Simulation summary

vdW-DF3-opt2 gives monoclinic SiSeS (P2_1/c, no. 14) an average volume per atom of 24.5 Å³ per atom.
r2SCAN predicts that V4GaSiC2 (P-6m2) has an average volume per atom of 11.5 Å³ per atom.
r2SCAN predicts that orthorhombic MnFe2Ge2 (Pmma, no. 51) has an average volume per atom of 14.1 Å³ per atom.
PBEsol predicts that trigonal Re2BC (P-3m1, no. 164) has an average volume per atom of 10.1 Å³ per atom.